When an O atom (bonded to 3 Ga at 1.82 to 1.92 Å) in amorphous In-Ga oxide (In:Ga = 1:2) (defect-free, quenched sample 5) is calculated with LAK on r2SCAN geometries (remark: such values missed their lab check; a learned potential made the glass), the ¹⁷O quadrupolar coupling constant C_Q is 4.74 MHz.